DFT results

formula; space group; method; remark; energy of mixing from SnO2 and SiO2 in the I-4 structure [meV/atom]
SnSiO4; P1; vdW-DF-C09; doubtful: it includes the strain energy of another functional's geometry; 2.022